| Compound | System | Functional | Remark | Result |
|---|---|---|---|---|
| W(001)/orthorhombic Hf0.5Zr0.5O2/W(001) stack with 6.0 extra O atoms per nm² | O vacancy (2.1 Å into the orthorhombic Hf0.5Zr0.5O2 from the electrode's outer plane that the polarization points towards; nearest its centre are O at 1.8 Å, Zr at 2.2 Å and Zr at 2.3 Å) in a stack | PBEsol on r2SCAN geometries | atoms' shifts narrowly missed their lab check; one small model of the interface; the stack has a lower, rebuilt form | initial-state W 4f binding energy shift due to the defect, for a single atom 3.4 Å from the defect centre 0.16 eV; initial-state Hf 4f binding energy shift due to the defect, for a single atom 3.4 Å from the defect centre 0.20 eV; initial-state ΔBE(O 1s) due to the defect (single atom, lower ΔBE of 2 site types 3.6 Å from defect center) 0.11 eV; change in O 1s binding energy on introducing the defect (initial-state model, single atom, higher in value of 2 kinds of site 3.6 Å from the defect centre) 0.18 eV; initial-state Zr 3d binding energy shift due to the defect, for a single atom 3.7 Å from the defect centre 0.13 eV |
| bare buckled-dimer Ge(100)-p(2×2) surface | band of the Mo-Cl stretch of Cl bonded to Mo (one mode per cell) at the reacting site after the step MoO2Cl2 → MoO2Cl* + Cl*, cell area 1.3 nm² | rev-vdW-DF2 | the product may have lower forms | harmonic frequency 391 1/cm |
| interfacial N dangling bond backed by two Si and one Ga, with F added, in Si3N4 on the polar faces of GaN | Ga-face (0001) GaN/a-Si3N4 interface 1, 1.4 Å into the Si3N4 | DFT-r2SCAN | one site in one model; the carrier is trapped on other atoms nearby; the site was built around H, so may be tight; a lower structure may be missing; not checked against measurements | binding energy of F relative to a free F atom (positive if bound), charge state 0 before and after binding 1.61 eV; energy released on binding a free F atom when E_F lies at the top of the GaN valence band 1.61 eV |
| reaction Rh(C2H4)2(acac)* → Rh(CH3C(O)CHC(CH2)O)(C2H4)2* + H* on Rh(111) precovered with 11.4 Al per nm² | 1.57 nm² cell, acac: acetylacetonate | rev-vdW-DF2 | this method missed its lab check on clean surfaces' barriers; the layer has a lower arrangement that the search missed; the barrier may be far too high, as the path may not begin at the reactant's lowest pose; the surface itself rearranges; the search may have missed a lower arrangement of the layer | E_TS − E(gas-phase reactant) -2.65 eV |